Simulation summary

Compound & Symmetry & Method & Result \\
\hline
GeBiAt & #166 & HSE06 with spin-orbit coupling & SOC-included electronic gap at the HSE06 level 0.00 eV; HSE06 topologically non-trivial gap 0.00 eV \\
Ta2SeS5 & #11 & HSE06 with spin-orbit coupling & SOC-included electronic gap at the HSE06 level 0.00 eV; signed inversion gap at the HSE06 level (positive if normal, negative if inverted) 0.00 eV; HSE06 topologically non-trivial gap 0.00 eV \\